First-principles data

Task: estimate the r2SCAN+rVV10 result for Hg_Zn in tetragonal ZnCdTe2 (space group P-4m2) (1 of 8 replaced).
Answer: substitution energy E_sub 0.7 eV

Task: estimate the r2SCAN+SOC result for W_Mo in orthorhombic MoNbZr (space group Imma) (doped with 25% tungsten).
Answer: electronic DOS in a window of about ±0.4 eV centered on the Fermi energy 1.048 states/eV per atom